DFT results

Crystal, Symmetry, System, Functional, Remark, WF [eV]
Pt2Cu(0001) slab, No. 194, 6.6 Å slab, PBEsol+SOC, -, 5.90
CuSn2, Fm-3m, "(110) surface, 11.3 Å film", BEEF-vdW, -, 4.45
Ni2AuGa, -, "(100)-oriented slab, slab thickness of about 9 Å, indexed in the ordered cell, Ni atoms nearest the surface replaced with Co", optB88-vdW, -, 4.36
Ba3Ga2, C2/c, "(110) surface, 18.4 Å film", r2SCAN+SOC, -, 2.22
Ni2AgIn2, -, "(0001)-oriented slab, slab thickness of about 10 Å, indexed in the ordered cell, In atoms nearest the surface replaced with Pd", HSE06, -, 4.07
LuCuAs2, P4/nmm, "(100) surface, 9.5 Å film", PBEsol, -, 4.40
SrCa4Au2(001) slab, No. 11, 8.1 Å slab, HSE12s+SOC, -, 2.59
ordered Ba0.5Sr0.5CuSi, -, "(11-20)-oriented slab, thickness ≈ 8 Å, Cs substituted for the outermost Ba", HSEsol+SOC, doubtful: this k-mesh is coarse for a metal, 3.03
SnTeS4, -, "Bi_Sn center in a sheet, site fraction 1/12", r2SCAN+rVV10, -, 6.24
Ti2MoAl, -, "(110) film, about 14 Å thick, with W for the outermost Ti", HSEsol, -, 5.18
Nb5Ga3(101) slab, No. 140, 6.8 Å slab, BEEF-vdW, -, 4.05
Ti3TaAl2C2, P3m1, "(11-20) surface, 4.6 Å film", PBEsol, -, 3.82